Cu2ZnAl in Fm-3m / DFT-PBE / net magnetic moment μ: 0.00 μB per atom
BiMgO(BO3) in Pnma / DFT-HSE06 / net magnetic moment μ: 0.00 μB per atom
ScHO in I41md / DFT-r2SCAN / net magnetic moment μ: 0.00 μB per atom
Sr2ZnWO6 in I4/m / DFT-r2SCAN / net magnetic moment μ: 0.00 μB per atom
La3ScBi2Sb3 in P63/mcm / r2SCAN+rVV10 / net magnetic moment μ: 0.00 μB per atom
Pb3Bi2Te6 in R-3m / r2SCAN+rVV10 / net magnetic moment μ: 0.00 μB per atom
Sr4I5F3 in P-62m / DFT-r2SCAN / net magnetic moment μ: 0.00 μB per atom
Fe4AlB4 in Immm / DFT-r2SCAN / net magnetic moment μ: 0.76 μB per atom
YHgTlPb in P4/mmm / DFT-r2SCAN / net magnetic moment μ: 0.00 μB per atom
LuCuTeSe in P3m1 / DFT-r2SCAN / net magnetic moment μ: 0.00 μB per atom
Ti2SnB2 in P-6m2 / DFT-PBEsol / net magnetic moment μ: 0.00 μB per atom
RhPS4 in C2/m / r2SCAN+D4 / net magnetic moment μ: 0.00 μB per atom
Li3BiS3 in P21/m / r2SCAN+rVV10 / net magnetic moment μ: 0.00 μB per atom
In2ZrOF4 in Pnma / r2SCAN+rVV10 / net magnetic moment μ: 0.00 μB per atom
Zn3In2Te6 in R3 / HSE06+D3 / net magnetic moment μ: 0.00 μB per atom
TaIr in Pmma / DFT-r2SCAN / net magnetic moment μ: 0.00 μB per atom
Be2ZrN2 in P-3m1 / r2SCAN+rVV10 / net magnetic moment μ: 0.00 μB per atom
Cs2PbGeBr6 in Fm-3m / r2SCAN+rVV10 / net magnetic moment μ: 0.00 μB per atom
ScNb2AlC2 in P63/mmc / DFT-r2SCAN / net magnetic moment μ: 0.00 μB per atom
ScHCl in R-3m / r2SCAN+rVV10 / net magnetic moment μ: 0.00 μB per atom
LiZrOsSn in F-43m / DFT-r2SCAN / net magnetic moment μ: 0.00 μB per atom
LiAlSnTe4 in I-4 / r2SCAN+rVV10 / net magnetic moment μ: 0.00 μB per atom
NiZrS2 in P3m1 / DFT-r2SCAN / net magnetic moment μ: 0.00 μB per atom
KTi2As2H in P4/mmm / r2SCAN+rVV10 (remark: the magnetic order is undecided) / net magnetic moment μ: 0.13 μB per atom
Zr2Tc3Mn in R-3m / DFT-r2SCAN / net magnetic moment μ: 0.56 μB per atom
SbSBr in Pnma / optB86b-vdW / net magnetic moment μ: 0.00 μB per atom
KSbTeO6 in P312 / DFT-r2SCAN / net magnetic moment μ: 0.00 μB per atom
Cd3Po2S in Imm2 / DFT-r2SCAN / net magnetic moment μ: 0.00 μB per atom
RbAsF6 in R-3 / DFT-r2SCAN / net magnetic moment μ: 0.00 μB per atom
(C3H7N6)2Cl2·H2O in Cmc21 / r2SCAN+D4 / net magnetic moment μ: 0.00 μB per atom
Na2Zn3As2Te in P63mc / DFT-r2SCAN / net magnetic moment μ: 0.00 μB per atom
LiMg2Zn3 in P63/mmc / DFT-r2SCAN / net magnetic moment μ: 0.00 μB per atom